First-principles data

DD-PBE0 on HSE06 geometries run on monoclinic ZrO2 (P21/c), F on O's site next to Mg on Zr's site, charge 0, spin 1/2, on the O site with 3 Zr at a mean 2.09 Å, about C1 symmetry, nucleus: Zr with 7 O at 2.03 to 2.26 Å, 2.2 Å from the atom with the most spin (remark: this charge is never the stable one; the isotropic part lacks core polarization) finished: ⁹¹Zr anisotropic hyperfine coupling constant b (A∥ = a + 2b) = 0.58 MHz